## Cu2SiSe3 in Imm2
PET-OMat-S (machine-learned potential) results
softest optical mode frequency at q = 0 (negative if unstable): 56.01 cm-1
isotropic average of the lattice thermal conductivity tensor at room temperature: 3.592 W/m-K
lattice thermal conductivity (κ_xx + κ_yy + κ_zz)/3 at room temperature with one isotope per element: 3.632 W/m-K

## SrHg₂Si₂ in I4/mmm, #139
r2SCAN results
D(E) averaged from about 0.2 eV below to about 0.2 eV above E_F: 0.326 states/eV per atom

## Al₄As₃Sb in Pmm2, #25, biaxially strained by +0.5% in the (001) plane
MS1 results
volume per atom: 24.9 A^3/atom

## HfTaNb₂N₄ in P4mm, #99
LDA results
remark: doubtful: it includes the strain energy of another functional's geometry
formation energy: -1.81 eV per atom

## HfTa₂ in P6̄2m, #189
PBEsol results
formation energy: 0.28 eV per atom

## Ir₂CuAl in Fm3̄m, #225
r2SCAN results
D(E) averaged from about 0.2 eV below to about 0.2 eV above E_F: 0.892 states/eV per atom
⟨v_F⟩: 4.131 10⁵ m/s

## TaPt₂ in Cmcm, #63, +1.5% [001]/[100] shear strain
optB86b-vdW results
calculated VBM–CBM gap: 0.00 eV

## CdAt₂ in P3̄m1, #164
PET-MAD-S 1.6+D3(BJ) (machine-learned potential) results
volume per atom: 37.5 A^3/atom